Calculated properties

| compound | symmetry | case | theory | remark | result |
|---|---|---|---|---|---|
| alpha-Al2O3 | R-3c | F on O's site next to interstitial H, charge +1, spin 1/2, about C1 symmetry, nucleus: H with 2 Al at 1.93 to 2.02 Å, 5 O at 1.99 to 2.06 Å and 1 F at 2.01 Å, part of the defect and with the most spin | HSE06 | this charge is never the stable one | isotropic ¹H hyperfine coupling a 1401 MHz; axial ¹H hyperfine coupling b (A∥ = a + 2b) 8.13 MHz; net spin on the atom (in its Voronoi cell) 0.663 electrons; net s spin on the atom (in its PAW sphere) 0.365 electrons; net p spin on the atom (in its PAW sphere) 0.001 electrons |
| short-circuited Re/wz-GaN/Re heterostructure with all layers (0001)-oriented | - | 8 cation planes thick, hcp Re strained to fit the film, abrupt single-domain model | LDA on r2SCAN+rVV10 geometries | the same calculation in r2SCAN+rVV10 missed its lab check; a band edge may be pinned at the Fermi level; includes any change in the interface's bonding | change in the electron barrier on polarization switching (pointing away from the electrode minus toward it) -0.87 eV |
| amorphous SiO2 with one added Bi atom | - | charge state q = +2, electron chemical potential at midgap, average over the cells' most stable sites | r2SCAN+rVV10 on r2SCAN geometries | not checked against measurements; a learned potential made the glass | solution energy (against bulk Bi) 3.93 eV; solution energy (against a free Bi atom) 1.38 eV |
| w-ZnO:Mg with Mg at 58.3% of cation sites | - | zero stress, one Mg28Zn20O48 special quasirandom structure (SQS), single-domain | HSE06 | the same calculation in r2SCAN+rVV10 missed its lab check | piezoelectric constant d33 15.6 pm/V; piezoelectric constant d31 -6.7 pm/V; piezoelectric constant d15 -8.0 pm/V; piezoelectric constant d33,f of a clamped film (along c) 8.26 pm/V |